Computed values

Task: estimate the LDA result for AgInSb (Ima2).
Answer: ΔHf 0.0 eV/atom

Q: What does HSE06 give for Nb₂GaAl₃ (#166) (at 9 GPa)?
A: The atomic volume is 15 Å³ per atom.

Task: estimate the PBE0+SOC result for Lu₃ScS₄F₄ (#107).
Answer: compression modulus 119 GPa

Q: What does PBEsol give for GaAlAsSb (#25) (biaxially strained by -1% in the (001) plane) (remark: without LO-TO splitting)?
A: The highest Γ-point phonon frequency is 349 1/cm.

Task: estimate the GW (G₀W₀@HSE06) result for BeZn₂Se₃ (#156) (at 1 GPa).
Answer: calculated E_gap 3.6 eV

Task: estimate the SOGGA11 result for Na2InGaH4 (Amm2) (+2.4% uniaxial strain along [001]) (remark: doubtful: the k-mesh, or the interpolation on it, may be too coarse).
Answer: mean electronic dielectric constant ε∞ 7.563

Task: estimate the PBEsol+SOC result for Na₂MoOBr₅ (#107) (remark: not the ground state).
Answer: total magnetic moment per atom 0.1 μB/atom

Q: What does PET-MAD-S 1.6+D3(BJ) (machine-learned potential) give for Cd4ZnSe2Te3 (R3m)?
A: The ΔHf is -0.6 eV/atom.

Task: estimate the LDA result for CdZn3O4 (R3m).
Answer: atomic volume 12 Å³ per atom

Task: estimate the PBEsol result for Cs₂LaBiSe₄ (#10).
Answer: transverse wave speed cT in a polycrystalline solid 1.807 km s⁻¹ and Debye temperature from elastic constants 184.9 K

Q: What does r2SCAN give for Ti₂FeIr₂PdAl₂ (#115) (biaxially strained by +2% in the (001) plane)?
A: The electronic density of states near the Fermi level (within about 0.2 eV) is 0.438 states/eV per atom, the DOS spin polarization near EF is 24.34 %, the largest local spin magnetic moment μ_spin is 1.602 μB, the total energy per atom referenced to zero strain is 2.615 meV per atom and the half-trace of the in-plane stress tensor (compression negative) is 1.124 GPa.

Q: What does SevenNet-0 (machine-learned potential) give for NiCuSn₄ (#123) (remark: without LO-TO splitting)?
A: The highest Γ-point phonon frequency is 134 1/cm.

Q: What does HSE06 give for MgCd₂PbSSe₃ (#6)?
A: The ρ is 5.171 g/cm3, the average nearest-neighbor distance is 2.583 Å, the lattice parameter along the a axis is 7.232 Å, the b is 4.379 Å, the lattice constant c is 7.972 Å and the β angle of the conventional unit cell is 112.7 degrees.

Task: estimate the PBEsol+U result for CrFeF₆ (#148) (remark: not the ground state).
Answer: largest local spin magnetic moment μ_spin 4.516 μB

Task: estimate the HSE06 result for TlCaRhI6 (P312).
Answer: atomic volume 42 Å³ per atom

Task: estimate the CHGNet 0.3.0 (machine-learned potential) result for CoGe₂ (#64) (sheared by +5.4% between the [001] and [100] axes).
Answer: total energy per atom referenced to zero strain 0.269 meV per atom and shear stress σs 0.066 GPa

Q: What does r2SCAN give for AgZn₂GaSe₄ (#121) ([110] axis strained uniaxially by -2.4%) (remark: without LO-TO splitting)?
A: The highest Γ-point phonon frequency is 253 1/cm.

Task: estimate the SevenNet-l3i5+D3(BJ) (machine-learned potential) result for BiRhI₆ (#5) ([100] axis strained uniaxially by -0.75%).
Answer: atomic volume 37 Å³ per atom

Task: estimate the AM05 result for Ca3NSb (Pm-3m) (at 4.5 GPa).
Answer: calculated E_gap 0.2 eV

Task: estimate the r2SCAN+rVV10 result for Ge₂As₂Te₅ (#164) (remark: without LO-TO splitting).
Answer: highest Γ-point phonon frequency 194 1/cm

Q: What does PBEsol give for WMoSi₂ (#187)?
A: The Debye temperature from elastic constants is 465.4 K.

Task: estimate the r2SCAN result for CaS (#194) (+1% uniaxial deformation along [11-20], cell otherwise fixed).
Answer: total energy per atom referenced to zero strain 0.692 meV per atom and uniaxial stress (+ tensile, − compressive) 1.075 GPa

Q: What does PET-OMat-S (machine-learned potential) give for Al₈AsN₇ (#216)?
A: The compression modulus is 160 GPa.

Task: estimate the HSE06 result for NaAgYInI₆ (#146).
Answer: calculated E_gap 3.3 eV

Q: What does PBEsol give for BaMg2AgGa (I4mm) (remark: doubtful: it relaxed to a cell whose proportions differ from the given one's by over 8%)?
A: The atomic volume is 25 Å³ per atom.

Task: estimate the HSE06 result for Mg2Zn2TeS3 (Cm).
Answer: calculated E_gap 2.2 eV

Task: estimate the PET-OMAD-S (machine-learned potential) result for Pd₄Al₃ (#71).
Answer: atomic volume 14 Å³ per atom

Q: What does r2SCAN give for Zn5S3Te2 (C2) (-1.5% uniaxial strain along [010])?
A: The atomic volume is 23 Å³ per atom.

Q: What does r2SCAN give for Sn₃Ge₄C (#156)?
A: The lattice parameter along the a axis is 4.049 Å, the lattice constant c is 13.52 Å, the ρ is 5.696 g/cm3, the average nearest-neighbor distance is 2.388 Å, the shortest C–X distance (X in the first shell) is 2.014 Å and the distance from C to its farthest first-shell neighbor is 2.014 Å.

Task: estimate the Stillinger-Weber (force field) result for Zn₄S₃Se (#115) (remark: without LO-TO splitting).
Answer: highest Γ-point phonon frequency 462 1/cm

Task: estimate the r2SCAN result for TiPt₂Ni (#123) (remark: without LO-TO splitting).
Answer: highest Γ-point phonon frequency 214 1/cm

Task: estimate the HSE06 result for La3AlC (Pm-3m).
Answer: atomic volume 28 Å³ per atom